Task: estimate the PBE0-D3(BJ)/SMD//B3LYP-D4 result for the Mo–O bond-breaking step in the wet etching of MoO3 (modeled by the MoO2(OH)-OMoO2OH cluster) by aqueous HO2⁻ with retention of the etchant's O–O bond (explicit solvation by 3 further H2O, 1 mol dm⁻³ etchant, mechanism in which the metal first coordinates the new ligand) (remark: this method missed its lab check; the metal has fewer neighbors than in many solids, so may react far more easily than its film; the metal may hold too few waters; ωB97M-V's barriers on metals are below measured ones; forms with a further bridge, which can be much lower, were left out).
Answer: Gibbs free energy barrier at 25 °C (largest rise from the reactants or any preceding minimum) 70.7 kJ mol⁻¹ and log10(k_Eyring/s⁻¹) per bond at 25 °C with 1 mol/L etchant 0.4

Q: What does ωB97M-V/C-PCM//B3LYP-D4 give for the aqueous cleavage of the Si-Ge bond of SiH(GeH3)2-GeH3 (a cluster model of SiGe) by water (helped by H3PO4) (3 further explicit waters, etchant at 1 mol/L, direct path with no adduct) (remark: this method missed its lab check; ωB97M-V's barriers for Ge and SiGe are far above those from measured etch rates)?
A: The Gibbs free energy barrier at 25 °C (largest rise from the reactants or any preceding minimum) is 139.5 kJ mol⁻¹ and the log10(k_Eyring/s⁻¹) per bond at 25 °C with 1 mol/L etchant is -11.6.

Task: estimate the r²SCAN-D4/SMD//B3LYP-D4 result for GeH(GeH3)(OH)-GeH3 as a germanium cluster model, Ge-Ge bond oxidized by H2O2(aq) with HCl(aq) (3 more explicit waters, c(etchant) = 1 mol/L, etchant preassembled, oxidation in multiple steps) (remark: this method missed its lab check; ωB97M-V's barriers for Ge and SiGe are far above those from measured etch rates).
Answer: Gibbs free energy barrier at 25 °C (largest rise from the reactants or any preceding minimum) 87.2 kJ mol⁻¹ and decadic logarithm of the Eyring–Polanyi rate per bond in s⁻¹ at 25 °C with the pre-formed etchant complex at 1 mol dm⁻³ -2.5

Q: What does PBE0-D3(BJ)/SMD//B3LYP-D4 give for the aqueous oxidation of the Si-Si bond of SiH(OH)2-SiH3 (a cluster model of silicon) by H2O2 with HF (3 further explicit waters, etchant at 1 mol/L, its parts already together, multistep oxidation) (remark: this method missed its lab check)?
A: The Gibbs free energy barrier at 25 °C (largest rise from the reactants or any preceding minimum) is 73.5 kJ mol⁻¹ and the decadic logarithm of the Eyring–Polanyi rate per bond in s⁻¹ at 25 °C with the pre-formed etchant complex at 1 mol dm⁻³ is -0.1.